{"formula": "ZrN", "sg": "Fm-3m", "case": "randomly placed W atoms on Zr sites, 2.9 per 100 lattice sites, or 6% of the Zr sites", "xc": "GGA-PBEsol", "minimum W–W nearest-neighbor distance [Å]": 3.34, "shortest W–Zr distance [Å]": 2.99, "shortest W–N distance [Å]": 2.17, "minimum Zr–Zr nearest-neighbor distance [Å]": 3.14, "shortest Zr–N distance [Å]": 2.21, "minimum N–N nearest-neighbor distance [Å]": 2.93}